First-principles data

crystal  space group  system  method  result
(100)-oriented tetragonal AuAsO₄ surface  I4̄, No. 82  12.1 Å thick layer  HSE06  IP 9.1 eV
orthorhombic ordered In₀.₂₅Ga₀.₇₅Se  Pmm2, No. 25  I atom occupying a Se lattice site (I_{Se}) (site 2 of 4), 1/16 substitution  PET-OMat-S+D3(BJ) (machine-learned potential)  substitution energy 0.6 eV